tetragonal Cu₄Pd₅ [I4/mmm], neutral Pd-site vacancy (next to 6 Cu and 6 Pd), 27-atom simulation cell, Cu-rich chemical potentials by r²SCAN+D3(BJ)-ATM => E_f 1.2 eV
hexagonal B₄FeTa [P6/mmm] by LDA (remark: doubtful: it includes the strain energy of another functional's geometry) => formation enthalpy -0.5 eV/atom